Calculated properties

DFT (r2SCAN) run on diffusion of the interstitial H in bulk NiAl (remark: this method missed its lab check) finished: Em = 0.55 eV
RPBE on r2SCAN geometries run on TiSi2 (Fddd, No. 70), Sc diffusion by exchange with a vacancy, replacing titanium, with a titanium-site vacancy as its partner, axes labelled in order of increasing length a, b, c (remark: not checked against measurements; an upper bound; activation energies built on it missed their lab check) finished: activation energy for migration in the [101] direction = 3.67 eV, upper bound on the migration barrier for three-dimensional diffusion = 3.72 eV, highest saddle-point energy for solute jumps, relative to the most stable solute–vacancy pair = 3.33 eV
DFT (PBEsol) run on zinc-blende InP, V_In-mediated Ca_In diffusion, path: the lowest for long-range travel, charge -4 (remark: the pair may not be bound) finished: migration energy = 1.56 eV
DFT (r2SCAN) run on RuTi (Pm-3m, No. 221), Fe diffusion by exchange with a vacancy, occupying the Ti lattice site, associated with a missing Ti atom (remark: not checked against measurements; an upper bound; activation energies built on it missed their lab check) finished: migration barrier in all three dimensions = 2.65 eV, highest saddle-point energy for solute jumps, relative to the most stable solute–vacancy pair = 2.39 eV
PBEsol on r2SCAN geometries run on Ni2Si (Pnma, No. 62), Ir diffusion by exchange with a vacancy, Ni-substitutional, in a pair with V_Ni, axes chosen so that c > a > b (remark: not checked against measurements; activation energies built on it missed their lab check) finished: activation energy for migration in the [010] direction = 1.46 eV, upper bound on Em for in-plane migration in (100) = 1.98 eV, upper bound on the migration barrier for three-dimensional diffusion = 2.40 eV, highest saddle-point energy for solute jumps, relative to the most stable solute–vacancy pair = 1.46 eV
DFT (r2SCAN) run on NbSi2 (P6222, No. 180), Sn hopping between interstitial positions (remark: not checked against measurements) finished: activation energy for migration in the [001] direction = 2.27 eV, migration barrier in all three dimensions = 2.53 eV, dissolution energy of Sn at the rate-limiting saddle point (reference: bulk tin) = 6.68 eV
HSE06 on r2SCAN geometries run on HfC (Fm-3m, No. 225), Si hopping between interstitial positions (remark: not checked against measurements; a hybrid on so coarse a k-mesh is unreliable in a metal) finished: migration barrier in all three dimensions = 2.87 eV
hybrid DFT (HSE06) run on bromellite (BeO), K hopping between interstitial positions, path: the lowest for long-range travel within one plane, charge +1 (remark: not checked against measurements) finished: migration energy = 1.14 eV, activation volume for migration (positive when the barrier increases with pressure) = 0.2 Å^3, dE_m/dε for in-plane biaxial strain, (001) plane (ε > 0 in tension) = 243 meV/%, min. dE_m/dε over orientations (uniaxial stress ∥ [100], tensile ε > 0) = 82 meV/%, largest (most positive) strain coefficient of the migration energy among orientations, under uniaxial tension along [100] = 109 meV/%
RPBE run on diffusion of the interstitial H along the (112)[1-10] symmetric tilt grain boundary in C11b MoSi2 (remark: not checked against measurements) finished: energy barrier to migration along [1-10] = 0.69 eV, energy barrier to migration along [11-1] = 1.13 eV, lowest activation energy for migration along the boundary minus that in the bulk = 0.32 eV, migration barrier in the easiest direction minus the bulk's, plus the segregation energy = -0.53 eV
PBEsol on r2SCAN geometries run on MoP (P-6m2, No. 187), Pt diffusion by exchange with a vacancy, occupying the Mo lattice site, associated with a missing Mo atom (remark: not checked against measurements; a structure wasn't relaxed in its final electronic state; a saddle isn't fully relaxed; an upper bound; activation energies built on it missed their lab check) finished: in-plane migration barrier, (001) plane = 3.91 eV, upper bound on the migration barrier for three-dimensional diffusion = 5.56 eV, highest saddle-point energy for solute jumps, relative to the most stable solute–vacancy pair = 0.72 eV
RPBE on r2SCAN geometries run on WC (P-6m2, No. 187), vanadium diffusion by exchange with a vacancy, occupying the W lattice site, associated with a missing W atom (remark: not checked against measurements; activation energies built on it missed their lab check) finished: in-plane migration barrier, (001) plane = 3.58 eV, upper bound on the migration barrier for three-dimensional diffusion = 4.03 eV, highest saddle-point energy for solute jumps, relative to the most stable solute–vacancy pair = 2.68 eV
optB86b-vdW on r2SCAN geometries run on TaN (P-62m, No. 189), Mn diffusion by exchange with a vacancy, occupying the Ta lattice site, associated with a missing Ta atom (remark: not checked against measurements; activation energies built on it missed their lab check) finished: in-plane migration barrier, (001) plane = 4.15 eV, upper bound on the migration barrier for three-dimensional diffusion = 4.56 eV, highest saddle-point energy for solute jumps, relative to the most stable solute–vacancy pair = 1.34 eV
PBEsol on r2SCAN geometries run on ZrC (Fm-3m, No. 225), Y diffusion by exchange with a vacancy, occupying the Zr lattice site, associated with a missing Zr atom (remark: not checked against measurements; a lower path may be missing; activation energies built on it missed their lab check) finished: migration barrier in all three dimensions = 4.95 eV, highest saddle-point energy for solute jumps, relative to the most stable solute–vacancy pair = 3.54 eV
PBEsol on r2SCAN geometries run on Ti2AlN (P63/mmc), Nb migration by the vacancy mechanism, on Al's site, paired with a vacancy of Al (remark: not checked against measurements; activation energies built on it missed their lab check) finished: in-plane migration barrier, (001) plane = 0.90 eV, highest saddle-point energy for solute jumps, relative to the most stable solute–vacancy pair = 0.71 eV
DFT (r2SCAN) run on Ta2C (P-3m1), Y migration by the vacancy mechanism, on Ta's site, paired with a vacancy of Ta (remark: not checked against measurements; activation energies built on it missed their lab check) finished: in-plane migration barrier, (001) plane = 4.25 eV, upper bound on the migration barrier for three-dimensional diffusion = 6.69 eV, highest saddle-point energy for solute jumps, relative to the most stable solute–vacancy pair = 3.13 eV
DFT (PBEsol) run on diffusion of the interstitial C along the coincidence interface of C54 TiSi2(001) with Ta-terminated WC-type TaN(0001), 7:19 commensurate surface cells, twist angle 4.2°, in-plane strains of -1.2% and -1.8% in TaN, axes chosen so that a < b < c (remark: the same calculation in r2SCAN missed its lab check; an idealized interface; not relaxed in its magnetic state) finished: energy barrier to migration along [110] = 1.84 eV, migration energy in the plane, orthogonal to [110] = 1.84 eV, lowest activation energy for migration along the boundary minus that in the bulk = 0.90 eV, migration barrier in the easiest direction minus the bulk's, plus the segregation energy = -1.30 eV
PBEsol on r2SCAN geometries run on Ta4N5 (I4/m), Os migration by the interstitial mechanism (remark: not checked against measurements) finished: activation energy for migration in the [001] direction = 4.40 eV, upper bound on the migration barrier for three-dimensional diffusion = 4.71 eV, dissolution energy of Os at the rate-limiting saddle point (reference: bulk osmium) = 8.91 eV
DFT (r2SCAN) run on Pd2Si (P-62m, No. 189), La diffusion by exchange with a vacancy, occupying the Pd lattice site, associated with a missing Pd atom (remark: not checked against measurements; the whole cell distorts, so it may depend on the cell's size; activation energies built on it missed their lab check) finished: in-plane migration barrier, (001) plane = 1.43 eV, upper bound on the migration barrier for three-dimensional diffusion = 2.63 eV, highest saddle-point energy for solute jumps, relative to the most stable solute–vacancy pair = 1.39 eV
optB86b-vdW on r2SCAN geometries run on MoC (P-6m2, No. 187), Zr diffusion by exchange with a vacancy, occupying the Mo lattice site, associated with a missing Mo atom (remark: not checked against measurements; activation energies built on it missed their lab check) finished: in-plane migration barrier, (001) plane = 3.08 eV, upper bound on the migration barrier for three-dimensional diffusion = 3.08 eV, highest saddle-point energy for solute jumps, relative to the most stable solute–vacancy pair = 1.57 eV
DFT (r2SCAN) run on NbC (Fm-3m), Os migration by the interstitial mechanism (remark: not checked against measurements) finished: migration barrier in all three dimensions = 1.25 eV, dissolution energy of Os at the rate-limiting saddle point (reference: bulk osmium) = 9.98 eV
DFT (PBEsol) run on rutile SnO2, V_Sn-mediated Ta_Sn diffusion, path: the lowest for long-range travel along one line, charge -3 (remark: not checked against measurements) finished: migration energy = 3.47 eV, activation volume for migration (positive when the barrier increases with pressure) = 0.1 Å^3, dE_m/dε for in-plane biaxial strain, (001) plane (ε > 0 in tension) = -31 meV/%, min. dE_m/dε over orientations (uniaxial stress ∥ [100], tensile ε > 0) = -103 meV/%, largest (most positive) strain coefficient of the migration energy among orientations, under uniaxial tension along [100] = 91 meV/%